DFT results

| crystal | space group | method | mixing energy relative to CsMg<sub>2</sub>Hg<sub>2</sub>As<sub>3</sub> and RbMg<sub>2</sub>Hg<sub>2</sub>As<sub>3</sub> in the Pmmm structure [meV per atom] |
|---|---|---|---|
| ordered Cs<sub>0.5</sub>Rb<sub>0.5</sub>Mg<sub>2</sub>Hg<sub>2</sub>As<sub>3</sub> | Fmmm | DFT-PBEsol | 0.690 |